{"formula": "Sr3Lu8O15", "sg": "Cm", "xc": "HSE06", "theoretical electronic band gap [eV]": 4.6}